{"formula": "rock salt GaN with Mg on 6.25% of the cation sites and Mo on 2.08% of the cation sites", "case": "stress-free, one quasi-random Ga44Mg3MoN48 cell", "xc": "r2SCAN+rVV10", "effective coordination number of N": 5.9, "mean bond length of N [Å]": 2.106}